First-principles data

| Compound | Symmetry | Functional | Result |
|---|---|---|---|
| CaLaZn2Ga2 | P-3m1 | DFT (r2SCAN) | bare Drude plasma energy 3.97 eV; minimum principal-axis bare plasma energy ħω_p,min 3.58 eV; position of the lowest plasmon resonance 12.69 eV; localized surface plasmon resonance quality factor −ε_1/ε_2 at 633 nm 0.22; solar-weighted absorptance of an optically thick sample 42 %; visible light transmittance of a 10 nm film 30 % |
| Sc12Co6Ge | No. 204 | DFT (r2SCAN) | mean atomic volume 18.6 Å^3/atom |
| Ba2CoF6 | No. 139 | r2SCAN+U | average spin moment per Co atom including induced moments 3 μ_B |
| BaSb2F8 | No. 12 | r2SCAN+rVV10 shifted to the HSE06 gap | direct-transition absorption onset at α = 1 × 10⁴ cm⁻¹ 6.30 eV; computed excess of the optical onset over the energy gap 0.58 eV; direct-transition absorption onset at α = 10 × 10⁴ cm⁻¹ 6.35 eV; optical absorption coefficient for vertical transitions at a wavelength of 589 nm 0.00 per μm; ideal solar cell efficiency for a 0.5 μm thick absorber with direct absorption only 0.0 % |